First-principles data

YCa8Sr23O32 [P4/mmm] by r²SCAN0 → ΔEf -2.98 eV atom⁻¹
CdSe [Fm-3m], no spin by r²SCAN+rVV10 → ΔEf -0.67 eV atom⁻¹ [expt.: CdSe (α, P63mc): formation enthalpy = -147.7 kJ/mol (298.15 K, second-law evaluation, Knudsen effusion vapour pressure)]
Zr2ZnN [Cmcm] by r2SCAN → ΔEf -1.15 eV atom⁻¹
VCa3N3 [Cmcm] by r2SCAN → ΔEf -1.27 eV atom⁻¹